| crystal | space group | case | theory | remark | result |
|---|---|---|---|---|---|
| orthorhombic In3AlP3As | Pmm2 | - | DFT (r2SCAN) | - | a-axis length 4.128 Å; lattice parameter b 8.278 Å; length of lattice vector c 5.832 Å |
| monoclinic CdBiS2Cl | C2/m | neutral Bi on the Cd site (next to 6 S), cell size N_atoms = 30 | hybrid DFT (HSE06) | - | computed max. energy gap near EF 1.844 eV; computed HOMO-LUMO energy gap ΔEHL 0.000 eV; largest on-site spin moment 0.240 Bohr magnetons |
| trigonal BaScP2O8 | P-3m1 | Se substituting for P, 1 in every 6 substituted | DFT (PBEsol) | - | substitutional energy 4.61 eV |
| orthorhombic CdZnS2(100) | Pmn2_1 | slab thickness = 7.9 Å | DFT (r2SCAN) | - | electron affinity 3.76 eV |
| CoCu2Al4 | C2/m | (110) surface, 7.9 Å film | HISS | - | computed energy band gap 0.00 eV |
| monoclinic Nb3B4 | C2/m | Ta substituting for Nb (7-fold site), 1 in every 15 substituted | DFT (r2SCAN) | - | a-axis length 4.559 Å; lattice parameter b 14.09 Å; length of lattice vector c 3.144 Å; mean dopant–neighbour distance over the 7 closest atoms 2.409 Å; relative change in volume per atom -0.097 % |
| tetragonal SrRu2GeAs | I4mm | Au substituting for Ru, 1 in every 10 substituted | DFT (PBEsol) | - | substitutional energy 0.35 eV |
| CaSnO3 | - | slab model of the (110) surface, thickness: approx. 12 Å, indexing: ordered cell, substitution: Sr for outermost Ca | DFT (r2SCAN) | doubtful: the cells may differ in a second way, such as a distortion that only some of them made, so their differences needn't come from the stated change | electron affinity 2.73 eV |
| tetragonal TiS2 | I4_1/amd | As substituting for Ti, 1 in every 8 substituted | vdW-DF3-opt1 | - | computed HOMO-LUMO energy gap ΔEHL 0.000 eV |
| BaSeS | Cc | - | optB88-vdW | - | aggregate shear-wave velocity VS 1.727 km s⁻¹; Debye temperature from elastic wave velocities 181.2 K |
| orthorhombic Cs2Li2CdHgSe4 | C222 | - | N12 | - | volume 28.5 Å³ per atom |
| In2SeS | P-6m2 | P substituting for Se, 25% P | hybrid DFT (HSE06) | doubtful | total spin magnetic moment of the cell 0.125 Bohr magnetons; largest on-site spin moment 0.030 Bohr magnetons |